Computed values

Compound & Space group & System & Functional & Remark & Surface energy [J/m²] \\
\hline
SrHgSn & P63mc & (11-20) surface, 9.8 Å film & HSE & doubtful: it includes the strain energy of another functional's geometry & 0.70 \\
CoPTe & P21/c & (001) surface, 11.5 Å film & BLYP & doubtful: it includes the strain energy of another functional's geometry & 0.38 \\